Computed values

zinc-blende GaAs (F-43m), Zn on Ga's site, charge -1 by r²SCAN → Zn off-centering distance d_off 0.00 Å